Computed values

We ran r²SCAN on BaNbBiO6 (space group #149) (remark: without LO-TO splitting) and found that its highest optical phonon frequency at Γ is 689 cm-1.

When Mg3MnFe2Pt6 (space group #65) is calculated with r²SCAN+rVV10 (remark: not the ground state), the volume is 14.8 Å³/atom.

We ran r²SCAN on SnCdS2 (space group C2) (remark: doubtful: it relaxed to a cell whose proportions differ from the given one's by over 8%) and found that its heat of formation is -0.56 eV/atom.

When Al2Sc2Zr (space group I4/mmm) is calculated with WC, the calculated E_gap is 0.00 eV.